{"formula": "aqueous [NbOF2(OH)3]²⁻", "case": "octahedral, singlet", "xc": "B3LYP-D4/C-PCM with 12 explicit outer waters", "d_avg(Nb–F) [Å]": 2.138, "mean Nb–O(oxido) bond length [Å]": 1.755, "mean niobium–oxygen distance for coordinated OH⁻ [Å]": 2.010, "H-bond count with outer waters (solute as donor)": 3, "number of hydrogen bonds donated to the solute by outer-shell water molecules": 9}
{"formula": "aqueous [NbF7]²⁻", "case": "capped trigonal prismatic, singlet", "xc": "B3LYP-D4/C-PCM with 12 explicit outer waters", "d_avg(Nb–F) [Å]": 1.972, "H-bond count with outer waters (solute as donor)": 0.00, "number of hydrogen bonds donated to the solute by outer-shell water molecules": 7}